Computed values

near-interface O vacancy with added NH, for a-HfO2 on a-In2O3, 2.4 Å deep in a-In2O3, measured from interface 1 by HISS (remark: one site in one model; a lower structure may be missing; the passivant doesn't stay bonded at the defect; the defect moves or rebonds away from this site; not checked against measurements) => passivation reaction energy (negative if exothermic) exchanging atoms with N2 molecules and H2 molecules (Fermi level at mid-gap of amorphous In2O3) 0.11 eV, passivation reaction energy (negative if exothermic) from NH3, releasing H2 (Fermi level at mid-gap of amorphous In2O3) 1.34 eV